Formula; Symmetry; System; Theory; Remark; Result
Si2N2O; Cmc21; F on O's site next to a vacancy of Si, charge -1, spin 1, about C1 symmetry, nucleus: Si with 1 O at 1.62 Å and 3 N at 1.68 to 1.74 Å, 1.68 Å from the atom with the most spin; DFT-HSE06; the isotropic part lacks core polarization; "²⁹Si isotropic hyperfine coupling constant 15.5 MHz; anisotropic HF interaction constant b for ²⁹Si (defined by A∥ = a + 2b) -1.35 MHz"
gas-phase dissociative ionization e⁻ + YCl2(NHMe) → YCl(NHMe) + Cl⁺ + 2 e⁻; -; -; ωB97M-V//ωB97X-D3(BJ); not checked against measurements; thermodynamic threshold (T = 0 K) 18.45 eV
Br_P substitutional impurity in free-standing 2D black phosphorus (phosphorene); -; -; r2SCAN+rVV10; such values missed their lab check; "(0/-1) acceptor level above the valence band 1.23 eV; (0/-1) acceptor level below the conduction band -0.20 eV; ε(0/-1) vs. vacuum -3.97 eV"
Si–O bond scission by H3PO4 in water for the SiH(OSiH3)2–OSiH3 cluster model of hydrogen silsesquioxane (HSQ); -; 3 extra explicit H2O, [etchant] = 1 M, associative pathway; ωB97M-V/SMD//B3LYP-D4; this method missed its lab check; "ΔG of the reactant complex vs. separated reactants (25 °C) 33.2 kJ mol⁻¹; G(TS1) − G(separated reactants) for Si–O formation at 25 °C 76.9 kJ mol⁻¹; G_rel of the intermediate (adduct, 25 °C, separated reactants as reference) 72.2 kJ mol⁻¹; ΔG(separated reactants → product complex) at 25 °C 28.3 kJ mol⁻¹"
isolated Ca⁰–Sr⁰ atom pair; -; collision: head-on, energy: CM frame, electronic state: lowest found; scalar-relativistic LDA; not checked against measurements; "minimum interatomic separation R_min in a collision at 1 eV 2.843 Å; minimum interatomic separation R_min in a collision at 3 eV 2.187 Å; minimum interatomic separation R_min in a collision at 10 eV 1.752 Å; minimum interatomic separation R_min in a collision at 30 eV 1.422 Å; minimum interatomic separation R_min in a collision at 100 eV 1.084 Å; minimum interatomic separation R_min in a collision at 300 eV 0.814 Å"
TiBr4; Pa-3; -; rev-vdW-DF2; -; "highest phonon wavenumber, LO-TO splitting not included 382 1/cm; zero-point vibrational energy 0.024 eV/atom; lattice vibrational entropy at T = 298 K per mol of formula units 244.3 J/(mol K)"
amorphous indium gallium zinc oxide with an atomic ratio of In:Ga:Zn = 2:1:3; -; "Ga atom (bonded to 5 O; to 4 O without the defect; 3.16 Å from the defect) at an O vacancy holding one H (charge -1; as H on metal; the missing O was bonded to 1 In and 2 Zn; nearest metals Zn at 1.9 Å, Zn at 2.2 Å, In at 2.4 Å, In at 2.8 Å and Zn at 3.1 Å)"; DFT-r2SCAN; "not checked against measurements; a learned potential made the glass; it may ionize in a larger cell; metals trap two of the electrons, and in HSE06 such forms are almost never as stable as charge +1; without the cell's charged background, about 0.2 eV higher per unit of positive charge; with the core hole its sign may differ"; "initial-state Ga 1s core-level binding energy shift relative to the Ga average in the defect-free film -0.29 eV; defect-induced initial-state shift in the Ga 1s binding energy of the same atom -0.11 eV"
N dopant at the O site of amorphous In-Zn-O with cation ratio In:Zn = 1:3; -; avg. over sites; HISS; "a learned potential made the glass; not checked against measurements, and a related check on crystals missed"; "(+1/-1) transition level below the conduction band 1.05 eV; (+1/-1) transition level above the valence band 1.90 eV"
single Ir atom on freestanding 1H-phase MoSe2 monolayer with two Se vacancies on opposite faces at nearest sites; -; at the saddle point for penetration through the sheet; r2SCAN+rVV10; -; "out-of-plane distance from the center plane of the sheet 0.15 Å; net atomic charge of Ir from Bader analysis -0.73 e; Hirshfeld atomic spin moment, Ir 0.10 Bohr magnetons; total spin magnetic moment 1 Bohr magnetons; nearest-neighbour Ir–Mo distance 2.29 Å; deformation energy of the sheet 3.29 eV"
clean Si0.75Ge0.25(001)-2×1; -; band of the Si-H stretch of SiH2 bonded to two Si (2 modes per cell) at the reacting site after the step Si2H6(g) → Si2H5* + H* (at the two atoms of one dimer (bare Si and bare Si)), simulation cell of 2.4 nm²; r2SCAN+rVV10; "not checked against measurements; this method's intensities are noisy on Si and Ge, and weak ones by twofold or more; the product may have lower forms"; absolute IR intensity A per cell (E-field perpendicular to the surface) 9.8 km/mol
gas-phase dissociative electron attachment e⁻ + AlMe(OtBu) → AlMe + OtBu⁻; -; -; PBE0-D3(BJ)//ωB97X-D3(BJ); not checked against measurements; thermodynamic threshold (T = 0 K) 1.76 eV
atomic O adlayer on W(110); -; A = 1.14 nm²; rev-vdW-DF2; -; "eΦ at an adsorbate coverage of 7.9 per nm² 5.46 eV; mean Bader charge per adsorbate at 7.9 per nm² -1.08 e; eΦ at an adsorbate coverage of 10.5 per nm² 5.88 eV; mean Bader charge per adsorbate at 10.5 per nm² -1.06 e; eΦ at an adsorbate coverage of 14.1 per nm² 6.60 eV; mean Bader charge per adsorbate at 14.1 per nm² -1.02 e"